crystal  symmetry  system  method  result
diamond cubic Si  Fd-3m  B on Si's site next to interstitial C, charge 0, spin 1/2, about C2v symmetry, nucleus: Si with 1 C at 1.87 Å and 3 Si at 2.34 to 2.44 Å, 1.87 Å from the atom with the most spin, mean of 2 alike  HSE06 hybrid DFT  net spin on the atom (in its Voronoi cell) 0.010 electrons; net s spin on the atom (in its PAW sphere) -0.003 electrons; net p spin on the atom (in its PAW sphere) -0.011 electrons; net d spin on the atom (in its PAW sphere) 0.011 electrons
4H-silicon carbide  -  carbon divacancy, 4H polytype, charge -1, spin 1/2, on the quasi-cubic site of C and the quasi-cubic site of C, about C1 symmetry, nucleus: Si with 2 C at 2.14 to 2.16 Å and 3 Si at 2.33 to 2.45 Å, 3.91 Å from the atom with the most spin  HSE06 hybrid DFT  net spin on the atom (in its Voronoi cell) 0.023 electrons; net s spin on the atom (in its PAW sphere) 0.007 electrons; net d spin on the atom (in its PAW sphere) 0.002 electrons